Simulation summary

amorphous In-Ga-Zn oxide (In:Ga:Zn = 3:1:1), O atom (bonded to 2 Ga and 1 Zn at 1.82 to 1.91 Å), defect-free, quenched sample 3 by HSE06 on r2SCAN geometries (remark: such values missed their lab check; a learned potential made the glass) -> ¹⁷O quadrupolar coupling constant C_Q 4.72 MHz
amorphous In-Ga-Zn oxide (In:Ga:Zn = 1:1:2), O atom (bonded to 2 In and 1 Ga at 1.88 to 2.16 Å), defect-free, quenched sample 3 by r²SCAN (remark: such values missed their lab check; a learned potential made the glass) -> ¹⁷O quadrupolar coupling constant C_Q 3.29 MHz, asymmetry parameter of the nuclear quadrupole interaction 0.67
amorphous oxide of Ga and Zn in the atomic ratio 1:5, O atom (bonded to 4 Zn; 3.26 Å from the defect) at an O vacancy (charge +2; the missing O was bonded to 1 Ga and 3 Zn; nearest metals Zn at 2.3 Å, Zn at 2.4 Å, Ga at 2.7 Å, Zn at 2.7 Å and Zn at 3.2 Å) by HSE06 on r2SCAN geometries (remark: such values missed their lab check; a learned potential made the glass) -> ¹⁷O quadrupolar coupling constant C_Q -1.90 MHz
amorphous Ga2O3, O atom (bonded to 3 Ga; 3.26 Å from the defect) at interstitial H (charge +1; as a hydroxyl; nearest metals Ga at 2.4 Å, Ga at 2.4 Å, Ga at 2.7 Å, Ga at 2.7 Å and Ga at 2.7 Å) by r²SCAN (remark: such values missed their lab check; a learned potential made the glass) -> ¹⁷O quadrupolar coupling constant C_Q 6.23 MHz, asymmetry parameter of the nuclear quadrupole interaction 0.18
amorphous In2O3, O atom (bonded to 3 In at 2.05 to 2.15 Å), defect-free, quenched sample 4 by HSE06 on r2SCAN geometries (remark: such values missed their lab check; a learned potential made the glass) -> ¹⁷O quadrupolar coupling constant C_Q 4.02 MHz
amorphous InGaZnO4 of low density (5.24 g/cm³), O atom (bonded to 2 In and 1 Zn; 3.15 Å from the defect) at an O vacancy (charge 0; the missing O was bonded to 1 In and 2 Zn; nearest metals Zn at 1.6 Å, In at 1.8 Å, Zn at 2.1 Å, Zn at 3.8 Å and In at 4.0 Å) by r²SCAN (remark: such values missed their lab check; a learned potential made the glass) -> ¹⁷O quadrupolar coupling constant C_Q 6.48 MHz, asymmetry parameter of the nuclear quadrupole interaction 0.23
amorphous In-Ga-Zn oxide (In:Ga:Zn = 1:3:2), O atom (bonded to 2 Ga and 1 Zn at 1.85 to 1.96 Å), defect-free, quenched sample 3 by HSE06 on r2SCAN geometries (remark: such values missed their lab check; a learned potential made the glass) -> ¹⁷O quadrupolar coupling constant C_Q 3.99 MHz
amorphous In-Ga-Zn oxide (In:Ga:Zn = 1:4:1), O atom (bonded to 3 Ga; 2.95 Å from the defect) at an O vacancy holding one H (charge -1; as H on metal; the missing O was bonded to 3 Ga; nearest metals Ga at 1.8 Å, Ga at 2.0 Å, Ga at 2.3 Å, In at 2.8 Å and Ga at 2.9 Å) by HSE06 on r2SCAN geometries (remark: such values missed their lab check; a learned potential made the glass; metals trap two of the electrons, and in HSE06 such forms are almost never as stable as charge +1; includes a lasting rearrangement of the glass) -> ¹⁷O quadrupolar coupling constant C_Q 5.87 MHz
amorphous In-Ga-Zn oxide (In:Ga:Zn = 1:2:1), O atom (bonded to 3 Ga; 2.88 Å from the defect) at an O vacancy (charge +2; the missing O was bonded to 1 In and 2 Ga; nearest metals In at 1.8 Å, Ga at 2.1 Å, Ga at 2.9 Å, Zn at 3.2 Å and Ga at 3.3 Å) by r²SCAN (remark: such values missed their lab check; a learned potential made the glass) -> ¹⁷O quadrupolar coupling constant C_Q 3.39 MHz, asymmetry parameter of the nuclear quadrupole interaction 0.84
amorphous InGaZnO_x (In/Ga/Zn molar ratio 4/1/1), O atom (bonded to 3 In and 1 Zn; 3.65 Å from the defect) at interstitial H (charge +1; as a hydroxyl; nearest metals Zn at 2.2 Å, Zn at 2.3 Å, In at 2.7 Å, In at 2.7 Å and In at 2.8 Å) by HSE06 on r2SCAN geometries (remark: such values missed their lab check; a learned potential made the glass; includes a lasting rearrangement of the glass; the sign means little, as η is near 1) -> ¹⁷O quadrupolar coupling constant C_Q 1.56 MHz
amorphous InGaZnO_x (In/Ga/Zn molar ratio 2/1/1), O atom (bonded to 2 In, 2 Ga and 1 Zn; 4.00 Å from the defect) at interstitial H (charge -1; as a hydroxyl; nearest metals Ga at 2.4 Å, Ga at 2.7 Å, In at 2.7 Å, Ga at 2.8 Å and Ga at 3.1 Å) by LAK on r2SCAN geometries (remark: such values missed their lab check; a learned potential made the glass; the structure isn't a minimum in HSE06; it may ionize in a larger cell; metals trap two of the electrons, and in HSE06 such forms are almost never as stable as charge +1) -> ¹⁷O quadrupolar coupling constant C_Q 3.06 MHz
amorphous oxide of In and Ga in the atomic ratio 3:1, O atom (bonded to 2 In and 1 Ga; 3.48 Å from the defect) at an O vacancy (charge +2; the missing O was bonded to 2 In and 1 Ga; nearest metals In at 2.4 Å, In at 2.5 Å, Ga at 3.0 Å, In at 3.2 Å and Ga at 3.4 Å) by HSE06 on r2SCAN geometries (remark: such values missed their lab check; a learned potential made the glass) -> ¹⁷O quadrupolar coupling constant C_Q 6.05 MHz
amorphous InGaZnO_x (In/Ga/Zn molar ratio 2/2/1), O atom (bonded to 4 In at 2.09 to 2.22 Å), pristine, quenched model 8 by LAK on r2SCAN geometries (remark: such values missed their lab check; a learned potential made the glass) -> ¹⁷O quadrupolar coupling constant C_Q 1.17 MHz
amorphous InGaZnO_x (In/Ga/Zn molar ratio 5/1/3), O atom (bonded to 1 In and 3 Zn; 3.35 Å from the defect) at interstitial H (charge +1; as a hydroxyl; nearest metals Zn at 2.6 Å, In at 2.8 Å, Zn at 2.8 Å, In at 2.9 Å and Ga at 3.0 Å) by LAK on r2SCAN geometries (remark: such values missed their lab check; a learned potential made the glass; includes a lasting rearrangement of the glass) -> ¹⁷O quadrupolar coupling constant C_Q 1.83 MHz
amorphous InGaZnO_x (In/Ga/Zn molar ratio 3/1/2), O atom (bonded to 3 In and 1 Zn; 3.33 Å from the defect) at an O vacancy (charge 0; the missing O was bonded to 3 In and 1 Zn; nearest metals Zn at 1.6 Å, In at 1.9 Å, In at 2.5 Å, In at 2.9 Å and In at 3.1 Å) by r²SCAN (remark: such values missed their lab check; a learned potential made the glass; it may ionize in a larger cell; the sign means little, as η is near 1) -> ¹⁷O quadrupolar coupling constant C_Q -3.18 MHz, asymmetry parameter of the nuclear quadrupole interaction 0.90
amorphous InGaZnO_x (In/Ga/Zn molar ratio 5/1/6), O atom (bonded to 2 In and 1 Zn; 2.84 Å from the defect) at an O vacancy (charge +2; the missing O was bonded to 2 In and 2 Zn; nearest metals Zn at 1.9 Å, In at 2.2 Å, In at 2.3 Å, Zn at 2.6 Å and Ga at 3.2 Å) by r²SCAN (remark: such values missed their lab check; a learned potential made the glass) -> ¹⁷O quadrupolar coupling constant C_Q 4.69 MHz, asymmetry parameter of the nuclear quadrupole interaction 0.72
amorphous InGaZnO_x (In/Ga/Zn molar ratio 4/2/3), O atom (bonded to 1 Ga and 2 Zn; 2.44 Å from the defect) at interstitial H (charge -1; as a hydroxyl; nearest metals Zn at 2.4 Å, Zn at 2.4 Å, Ga at 2.5 Å, Zn at 2.6 Å and Ga at 2.8 Å) by LAK on r2SCAN geometries (remark: such values missed their lab check; a learned potential made the glass; it may ionize in a larger cell; metals trap two of the electrons, and in HSE06 such forms are almost never as stable as charge +1; the sign means little, as η is near 1) -> ¹⁷O quadrupolar coupling constant C_Q -4.22 MHz
amorphous In-Ga-Zn oxide (In:Ga:Zn = 10:1:1), O atom (bonded to 3 In; to 4 In without the defect; 3.00 Å from the defect) at an O vacancy (charge +2; the missing O was bonded to 2 In and 1 Ga; nearest metals In at 2.0 Å, In at 2.2 Å, Ga at 2.3 Å, In at 3.6 Å and Zn at 3.8 Å) by r²SCAN (remark: such values missed their lab check; a learned potential made the glass; includes a lasting rearrangement of the glass) -> ¹⁷O quadrupolar coupling constant C_Q 5.18 MHz, asymmetry parameter of the nuclear quadrupole interaction 0.67
amorphous In-Ga oxide (In:Ga = 1:5), O atom (bonded to 3 Ga; to 1 In and 3 Ga without the defect; 3.00 Å from the defect) at an O vacancy holding one H (charge -1; as H on metal; the missing O was bonded to 3 Ga; nearest metals Ga at 1.8 Å, Ga at 1.9 Å, Ga at 2.2 Å, Ga at 3.3 Å and Ga at 3.9 Å) by HSE06 on r2SCAN geometries (remark: such values missed their lab check; a learned potential made the glass; metals trap two of the electrons, and in HSE06 such forms are almost never as stable as charge +1) -> ¹⁷O quadrupolar coupling constant C_Q -2.87 MHz
amorphous In-Ga-Zn oxide (In:Ga:Zn = 2:1:2), O atom (bonded to 2 In and 1 Zn at 1.99 to 2.14 Å), defect-free, quenched sample 4 by LAK on r2SCAN geometries (remark: such values missed their lab check; a learned potential made the glass; the sign means little, as η is near 1) -> ¹⁷O quadrupolar coupling constant C_Q -5.05 MHz
amorphous oxide of In and Ga in the atomic ratio 1:1, O atom (bonded to 3 In at 2.10 to 2.18 Å), pristine, quenched model 4 by HSE06 on r2SCAN geometries (remark: such values missed their lab check; a learned potential made the glass) -> ¹⁷O quadrupolar coupling constant C_Q 6.02 MHz
amorphous oxide of In and Zn in the atomic ratio 1:5, O atom (bonded to 2 In and 2 Zn; 3.09 Å from the defect) at an O vacancy (charge +2; the missing O was bonded to 3 In and 2 Zn; nearest metals In at 2.5 Å, In at 2.5 Å, Zn at 2.5 Å, In at 2.6 Å and Zn at 2.7 Å) by LAK on r2SCAN geometries (remark: such values missed their lab check; a learned potential made the glass) -> ¹⁷O quadrupolar coupling constant C_Q 2.31 MHz
amorphous In-Ga-Zn oxide (In:Ga:Zn = 1:1:4), O atom (bonded to 4 Zn; 2.85 Å from the defect) at an O vacancy holding one H (charge +1; as H on metal; the missing O was bonded to 1 In, 1 Ga and 2 Zn; nearest metals Ga at 1.9 Å, Zn at 2.0 Å, In at 2.5 Å, Zn at 2.6 Å and Zn at 3.3 Å) by LAK on r2SCAN geometries (remark: such values missed their lab check; a learned potential made the glass) -> ¹⁷O quadrupolar coupling constant C_Q -2.42 MHz